DFT results

Crystal, Symmetry, System, Theory, Remark, Result
Al3Ir2Ca2, "C2/m, #12", "neutral v(Ca), simulation box of 28 atoms", OFR2, -, density of states within about 0.4 eV of the Fermi energy 0.479 states/eV per atom
Ta2CrRu, Fm-3m, "neutral Ru-on-Ta antisite, 32-atom cell", LAK, -, density of states within about 0.4 eV of the Fermi energy 0.432 states/eV per atom
Ba3Ca, Fm-3m, "neutral Ca interstitial, 32-atom cell", r²SCAN-L, -, density of states within about 0.4 eV of the Fermi energy 1.532 states/eV per atom
Hf3NbMn8, P3m1, "Ti substituting for Hf (next to 1 Hf, 12 Mn and 3 Nb), 1 in 9", r2SCAN, doubtful, density of states within about 0.4 eV of the Fermi energy 0.804 states/eV per atom; spin polarization near the Fermi level -0.16 %; net μ_spin per cell 24.68 μB; maximum spin magnetic moment on a single atom 3.128 μB